Computed values

clean W(110) surface, F atom (bonded to 3 W of the surface) of reacted HF (split into F (on W) and H (on W)), coverage 0.88 per nm² by r2SCAN on r2SCAN+rVV10 geometries (remark: other products may be lower) -> Bader charge of F (ground state) -0.75 e, Bader charge of F (with the core hole, counting its charge) -0.09 e, adsorbate's gain of Bader electrons with the core hole (which overstates the charge transfer) 0.34
α-cristobalite SiO2(101) with 4.9 Q3 silanols (single Si-OH) per nm², reaction O-VOCl2* + H2O → O-VOCl(OH)* + HCl (co-reactant's ligand exchange; following O-H* + VOCl3 → O-VOCl2* + HCl; the grafted V is bonded to one O of the surface), 1.63 nm² cell by RPBE//r2SCAN+rVV10 (remark: r2SCAN+rVV10 missed its lab check on barriers) -> activation barrier (from the adsorbed state) 1.18 eV, transition-state energy (relative to the separated reactants) 0.84 eV, reverse barrier (from the adsorbed products) 0.61 eV, overall barrier (largest rise from any state to a later one, desorption included) 1.18 eV
Si, substitutional Cu (CuSi) by DD-RSH-CAM (remark: less sure for a partly filled d or f shell; a charge may not be stable; this method missed its lab check) -> transition level above valence band (-1/-2) 0.99 eV, transition level below conduction band (-1/-2) 0.10 eV; vs observed: Si (Fd-3m): defect level below the conduction band = 0.167 eV (for Cu, substitutional, double acceptor (-/2-), DLTS activation energy), defect level below the conduction band = 0.16 eV (for Cu, double acceptor, substitutional)
Σ5 (310)[001] symmetric tilt grain boundary in rock-salt TiN by RPBE (remark: not checked against measurements) -> grain boundary energy 1.685 J/m²
H/Ge(100)-(2×1) with H-Ge-Ge-H dimers, etch step (*Ge)2(*GeH)GeF + HF(g) + H2O(g) → (*Ge)2GeF2 + *GeH2 + H2O(g) (HF breaking the Ge-Ge dimer bond, with H2O as the proton's relay), 1.28 nm² cell by r2SCAN+rVV10 -> change in the cell's outward dipole (at the transition state, from the surface before the step) 0.35 e Å, Hirshfeld charge of the reacting F atom (at the transition state) -0.16 e, Hirshfeld charge of the reacting O atom (at the transition state) -0.11 e, change in the cell's outward dipole (after the step, with any gaseous product gone, from the surface before the step) -0.03 e Å
GaSb (space group F-43m), 90° Shockley partial, Burgers vector 1/6⟨112⟩, line along ⟨110⟩, glide plane (111), core structure: glide set, with the double-period reconstruction, dipole array with cores 21 Å apart by HSE06 on r2SCAN geometries (remark: this method missed its lab check) -> highest filled level above the bulk valence band (over both cores, with a bulk gap of 0.78 eV) 0.10 eV, lowest empty level above the bulk valence band (over both cores, with a bulk gap of 0.78 eV) 0.68 eV
the reaction HCl* + O* → OH* + Cl* on Si-terminated PtSi(011) (axes b < a < c) by rev-vdW-DF2 (remark: not checked against measurements; the surface itself rearranges) -> reaction energy (each species adsorbed separately) -2.36 eV
a-InGaZnO (In:Ga:Zn = 1:1:2), O atom (bonded to 1 In, 1 Ga and 1 Zn at 1.81 to 2.22 Å), defect-free, quenched sample 1 by r2SCAN with semicore states (remark: such values missed their lab check; a learned potential made the glass) -> quadrupole coupling C_Q of ¹⁷O 4.50 MHz